Calculated properties

| Crystal | System | Functional | Remark | Quadrupole coupling C_Q of ⁷¹Ga [MHz] | Field-gradient asymmetry η |
|---|---|---|---|---|---|
| a-InGaZnO4 model prepared by cooling at 270 K/ps | Ga atom (bonded to 4 O; 2.42 Å from the defect) at interstitial H (charge -1; as a hydroxyl; nearest metals Ga at 2.4 Å, In at 2.5 Å, Zn at 2.5 Å, In at 2.8 Å and In at 2.8 Å) | r2SCAN meta-GGA | such values missed their lab check; a learned potential made the glass; metals trap two of the electrons, and in HSE06 such forms are almost never as stable as charge +1; includes a lasting rearrangement of the glass | 21.2 | 0.60 |